DFT results

tetragonal Zr5Te4 in I4/m, No. 87, (001) in-plane biaxial strain of +0.8% / rSCAN / density of states within about 0.2 eV of the Fermi level 0.613 states/eV per atom
tetragonal Li3Ag5 in P4/mmm, No. 123, (110) in-plane biaxial strain of +1% / DFT (r2SCAN) / strain normal to the (110) plane -1.000 %
KTlBr2 in R-3m / SevenNet-0 (machine-learned potential) / volume 38 Å³ per atom
hexagonal Al3AgNiPtZr3 in P-62c, No. 190 / DFT (LDA) / density of states within about 0.4 eV of the Fermi level 0.600 states/eV per atom
hexagonal CaCN2 in P6_3/mmc, No. 194 / DFT (r2SCAN) / mean electron mass 0.60 electron masses
tetragonal Ge7Si in P-4m2, No. 115 / HSE03 / theoretical smallest direct gap 0.987 eV
monoclinic SnPtSe3 in C2/m, No. 12, applied [100]–[010] shear of +5.4% / hybrid DFT (HSE06) / theoretical band gap 1.6 eV
L12 SnNi3 in Pm-3m, No. 221, uniaxial strain ∥ [001]: +2.4% / DFT-PBEsol / mean Fermi velocity 1.526 10⁵ m/s / energy relative to the unstrained cell 3.736 meV/atom / uniaxial stress, positive in tension 4.247 GPa
trigonal Sn4InCu2Au in P-3m1, No. 164 / MACE-MPA-0 (machine-learned potential) (remark: without LO-TO splitting) / top optical phonon 148 cm⁻¹
tetragonal Sn4Au3Ba2As in P-4m2, No. 115 / DFT (r2SCAN) / energy of formation -0.6 eV per atom
monoclinic Al5GaP4As2 in Cm, No. 8 / PET-OMAD-S+D3(BJ) (machine-learned potential) / shear modulus (Hill average) 38.92 GPa / Young's modulus (Hill average) 100.8 GPa / Poisson's ratio (Hill average) 0.295 / Vickers hardness (empirical estimate) 5.877 GPa / longitudinal speed of sound in a polycrystal 6.460 km/s / transverse speed of sound in a polycrystal 3.483 km/s
Cu2Ga2STe3 in Pc, P1 order with 42% unlike pairs / MACE-MPA-0 (machine-learned potential) / transverse speed of sound in a polycrystal 2.024 km/s / elastic Debye temperature 227.5 K
orthorhombic HfLiNO in Pmmn, No. 59 / TASK / mean electron mass 0.63 electron masses
orthorhombic CdRb2Si in Cmcm, No. 63 / SevenNet-l3i5 (machine-learned potential) / energy of formation 0.0 eV per atom
tetragonal MnAuHf in I4mm, No. 107, in the HfPdMn lattice / PBEsol+DMFT / largest lasting moment of a d shell in the paramagnet 2.767 μB / largest instantaneous moment of a d shell 3.114 μB
GaBiTe2 in P-1 / BEEF-vdW (remark: doubtful: it includes the strain energy of another functional's geometry) / energy of formation -0.1 eV per atom
tetragonal CuHgTa in P4/nmm, No. 129 / PET-OMat-S (machine-learned potential) / energy of formation 0.2 eV per atom
monoclinic Al7InP2As6 in Pm, No. 6 / GFN1-xTB (tight binding) / volume 22 Å³ per atom
MnCd2 in P4/mmm, on the lattice of MnAl2 / DFT-PBEsol / mean distance to the nearest neighbour 2.484 Å / mean distance from the Cd site to its 10 nearest neighbours 2.712 Å
tetragonal CrTi4N4 in I4/m, No. 87, +3.6% biaxial strain in (001), no Poisson relaxation / DFT-PBEsol / theoretical band gap 0.0 eV
tetragonal CrMnNb4B4 in P4/m, No. 83 / rev-vdW-DF2 / energy of formation -0.7 eV per atom
tetragonal CrSeO6 in P4/mmm, No. 123 / DFT (r2SCAN) / energy of formation -0.5 eV per atom
trigonal NbHf4S8Te2 in P3m1, No. 156 / hybrid DFT (HSE06) (remark: doubtful: it includes the strain energy of another functional's geometry) / energy of formation -1.5 eV per atom
InGa3Al2N6 in C222, -3% biaxial strain in the (001) plane / DFT (LDA) / volume 11 Å³ per atom
cubic Pd4RuTa in F-43m, No. 216 / DFT-PBEsol / elastic constant C44 89.13 GPa / largest spin moment on one atom 0.712 μB / Poisson's ratio (Hill average) 0.331 / longitudinal speed of sound in a polycrystal 5.181 km/s / transverse speed of sound in a polycrystal 2.607 km/s / elastic Debye temperature 351.6 K
monoclinic Pb5Ge4Si7 in Pm, No. 6 / PET-MAD-S 1.6 (machine-learned potential) / volume 26 Å³ per atom
α-SrSiO3 in C2/c, No. 15 / PBE0 / theoretical smallest direct gap 7.201 eV
TiNi3Ge2 in P63/mmc, -2.4% uniaxial strain along [0001] / SevenNet-0 (machine-learned potential) / energy relative to the unstrained cell 2.774 meV/atom / uniaxial stress, positive in tension -2.975 GPa
trigonal MoTaSi2C4 in P3m1, No. 156, under 4 GPa pressure / hybrid DFT (HSE06) / theoretical band gap 0.0 eV
SrCu2O2 in I41/amd / DFT-PBEsol / volume 14 Å³ per atom
trigonal Mn7MgS4Se4 in P3m1, No. 156, in the MgZn7S4Se4 lattice / DFT (r2SCAN) / net moment 2.2 μB per atom
trigonal Al3Zn2 in P-3m1, No. 164, in the Au2Al3 lattice / rMS-RPBEl (remark: doubtful) / density of states within about 0.2 eV of the Fermi level 0.441 states/eV per atom